Computed values

MACE-MPA-0 (machine-learned potential) predicts that trigonal Au₂Pt₄Se₃S₃ [#156] has a frequency of the lowest Γ-point optical mode (negative values denote imaginary frequencies) of 61.44 cm-1. vdW-DF3-opt2 gives hexagonal NaRb₂P [#194] a frequency of the lowest Γ-point optical mode (negative values denote imaginary frequencies) of 53.18 cm-1. HSE gives rhombohedral zinc germanate (Zn₂GeO₄) [#148] a frequency of the lowest Γ-point optical mode (negative values denote imaginary frequencies) of 68.36 cm-1. GGA-PBEsol predicts that trigonal FeAcLiH₆ [#156] has a frequency of the lowest Γ-point optical mode (negative values denote imaginary frequencies) of 128.5 cm-1.